First-principles data

At the r²SCAN level, La₄SbAs₂Te (P2/m) shows a lattice constant a of 7.756 Å, a lattice constant b of 4.479 Å and a lattice constant c of 7.837 Å.
According to r²SCAN, nickel at the copper position (NiCu) in CoCuSn₄ (P4/mmm) (sublattice concentration 1/4) has a lattice constant a of 4.419 Å, a lattice constant c of 6.239 Å, a mean distance from the doped site to its 8 nearest neighbours of 2.694 Å and a change in volume per atom of -1.217 %.